Computed values

Calculations on the reaction TiF4* + SiH3* → TiF3* + SiH3F* on Si-terminated C49-TiSi2(021) (axes a < c < b) with rev-vdW-DF2 (remark: this method missed its lab check; only an estimate, as no saddle converged; further bonds break past the saddle) yield an E_act vs. separately adsorbed reactants of 0.55 eV. Calculations on the band of the O-H stretch of OH bonded to Hf (the highest in wavenumber of 3 such; one mode per cell) at the reacting site before the step Hf-O-H* + SiCl4 → Hf-O-SiCl3* + HCl (earlier: HfCl4 binds at O-H and loses Cl as HCl, then H2O replaces the grafted group's Cl with OH, releasing HCl (three times)) on hydroxylated (101) face of α-cristobalite SiO2 with 4.9 OH nm⁻² present as single silanols (lateral cell size 1.6 nm²) with GGA-PBEsol (remark: such values missed their lab check in r2SCAN+rVV10) yield a harmonic normal-mode frequency of 3828 1/cm. Calculations on the electron-attachment-induced fragmentation of vapor-phase HfHF3 into HfF3⁻ and neutral H with r2SCAN-D4//ωB97X-D3(BJ) (remark: not checked against measurements) yield a thermochemical onset at 0 K of 2.27 eV. With HSE06-D3//r2SCAN+rVV10, we obtain for HF adsorbed on H-terminated 4H-SiC(0001), with one H on each top Si atom (non-dissociative adsorption, θ = 1.02 nm⁻²) (remark: not checked against measurements) an electronic adsorption energy ΔE_ads, exothermic negative of -0.12 eV. Calculations on a lithium dopant on a gallium site (Li_Ga) in β-Ga2O3 (Ga sublattice position coordinated by 4 O atoms, mean separation 1.84 Å, total spin magnetization 2 μB (charge state 0), 1 μB (charge state -1)) with r²SCAN (remark: the carrier changes its orbital on the way; the host also self-traps holes; from an extrapolated curve; such barriers missed their lab check, and real ones can be far lower) yield a classical hole-capture energy barrier from the crossing of the configuration-coordinate curves, initial charge -1 of 0.00 eV and a Marcus barrier height for hole trapping at the defect with charge -1 of 0.00 eV. With r2SCAN ΔSCF on HSE06 geometries, we obtain for a Si atom (bonded to 1 H at 1.48 Å, 2 O at 1.64 to 1.65 Å and 1 Si at 2.34 Å; 1.4 Å into the amorphous SiO2 from the interface) in a stack of SiO2 layer on the (111) surface of silicon (remark: atoms' shifts narrowly missed their lab check; one small model of the interface; the frozen core made Si's shifts 12% too large in test molecules; includes this model's interface dipole) a Si 2p BE shift (reference: mean Si⁰ peak position inside the Si layer) of 2.16 eV. With B3LYP-D4/C-PCM, we obtain for the intermediate in the aqueous cleavage of the Si-O bond of Si(CH3)(OH)2-OSiH3 (a cluster model of a low-k organosilicate) by water (helped by ethylenediamine) (3 further explicit waters, etchant at 1 mol/L, associative path; at this point: adduct) a Si–O distance to the leaving group of 1.797 Å. Calculations on the jump of one host Al atom into a neighboring Al vacancy in Al3Y (P63/mmc) (2.74 Å jump with fractional vector -0.43, -0.43, 0) with RPBE + a wind-force scattering model (remark: the same calculation in r2SCAN missed its lab check; its sign is often wrong in transition metals) yield an electromigration wind-force coefficient K, Z*_wind × ρ, with j parallel to the jump vector (negative = force in the direction of electron flow) of -88 μΩ-cm.